First-principles data

regular O site near the interface between amorphous InGaZnO₄ and amorphous SiO₂ on top of it, model 2, 1.7 Å into the amorphous SiO2 from interface 1, total charge +1, reaction: O-H → H on another O, sought towards the channel's middle by HSE (remark: one path at one site in one model; not checked against measurements) -> backward barrier 1.18 eV
oxygen vacancy near the a-Al₂O₃/a-InGaZnO₄ interface, 1.6 Å into the amorphous InGaZnO4 from interface 2, total charge +1, reaction: H in the O vacancy → the vacancy + H on a nearby anion by HSE (remark: one path at one site in one model; the products have a lower arrangement; not checked against measurements) -> backward barrier 0.98 eV, energy difference between final and initial states, E_f − E_i 0.57 eV
Si(111) with a full layer of F, one on each top Si atom, etch step (*Si)SiF3 + F2(g) → *SiF + SiF4(g) (F2 breaking the last Si-Si back bond; once the site has reacted with 2 F2), cell area 1.15 nm² by RPBE//r2SCAN+rVV10 (remark: r2SCAN+rVV10 missed its lab check on barriers; a higher saddle may lie on the way; a lower path may exist; an adsorbed atom starts beneath the surface; other bonds change too; the etchant has already bound at the start; the saddle covers only part of the step; the saddle may be that of another motion) -> reverse barrier from the adsorbed products 7.24 eV
Si(110)/SiO₂ interface, Si dangling bond (backed by three Si, a centre of the Pb family) near the interface, 0.9 Å into the Si from interface 1, total charge 0, reaction: Si• + H2O → Si-OH + H by HSE (remark: one path at one site in one model; the bonds that change differ from those named; the released atom ends up bonded, not free; not checked against measurements) -> backward barrier 0.96 eV
a regular N atom near the interface of nitrided SiO2 on the polar faces of 4H-SiC, 1.1 Å into the amorphous SiO2 from interface 1, the Si face, (0001), of 4H-SiC against nitrided SiO2, total charge +1, reaction: H in a bond of the channel → H on the interface's N by HSE (remark: one path at one site in one model; the products have a lower arrangement; not checked against measurements) -> backward barrier 1.28 eV, energy difference between final and initial states, E_f − E_i -0.85 eV
Si₀.₅Ge₀.₅(100)-2×1 capped with one H per dimer atom, etch step (*Ge)2(*SiH)GeH + H2O2(g) → (*Ge)(*SiH)GeH(OH) + *Ge(OH) (H2O2 breaking the Ge-Ge back bond), cell area 1.22 nm² by r2SCAN+rVV10 (remark: this method missed its lab check on barriers; a higher saddle may lie on the way; a lower path may exist; a structure isn't fully relaxed; one random arrangement of the alloy; other bonds change too; the etchant has already bound at the start; the saddle covers only part of the step; the saddle may be that of another motion) -> reverse activation energy from an intermediate 5.41 eV
regular network O atom close to the interface of amorphous HfO₂ on amorphous In₃GaZn₂O₈, 1.7 Å into the amorphous In3GaZn2O8 from interface 1, total charge +1, reaction: O-H → H on another O, sought towards the channel's middle by HSE (remark: one path at one site in one model; the products have a lower arrangement; not checked against measurements) -> backward barrier 0.47 eV, energy difference between final and initial states, E_f − E_i 0.31 eV
surface-fluorinated β-Ga₂O₃(010), 11.6 F nm⁻², ligand transfer F* + HCl → Cl* + HF, which hands Cl to a top Ga atom (originally bonded to 3 F and 2 O), cell area 1.37 nm² by rev-vdW-DF2//r2SCAN+rVV10 (remark: r2SCAN+rVV10 missed its lab check on barriers; a higher saddle may lie on the way; the saddle covers only a later part of the step; the saddle covers only part of the step; the saddle may be that of another motion; the surface is metastable, as it has a lower form) -> reverse barrier from the adsorbed products 0.78 eV